Simulation summary

- 2H-aluminium nitride, V_Al-Hf_Al associate, charge +1, spin 3/2, about Cs symmetry, nucleus: N with 3 Al at 1.89 to 1.94 Å, 3.54 Å from the atom with the most spin: HSE06 (remark: the ground state is unsure) isotropic ¹⁴N hyperfine coupling a 9.69 MHz, axial ¹⁴N hyperfine coupling b (A∥ = a + 2b) 12.2 MHz, quadrupole coupling eQVzz/h of ¹⁴N 5.21 MHz, field-gradient asymmetry η 0.09, net spin on the atom (in its Voronoi cell) 0.812 electrons, net s spin on the atom (in its PAW sphere) 0.020 electrons